Calculated properties

At the DFT (r2SCAN) level, the Mg-Sc-Ag compound MgSc3Ag2 in No. 123 (on the lattice of MgSc3Pd2) shows an avg. NN distance rNN of 2.906 angstrom and an average distance from the Ag site to its 14 nearest neighbors of 3.113 angstrom. At the hybrid DFT (HSE06) level, CoBiTe (cobalt bismuth telluride) in No. 31 shows a formation energy of -0.1 eV atom⁻¹. At the hybrid DFT (HSE06) level, Mg3ZnSe4 (magnesium zinc selenide) in No. 65 shows a formation energy of -1.2 eV atom⁻¹. At the r2SCAN+D3(BJ) level, Bi1 I2 P1 S2 in No. 6 (on the lattice of BiPSe2I2) (remark: without LO-TO splitting) shows a highest-frequency Γ mode without LO–TO splitting of 444 1/cm.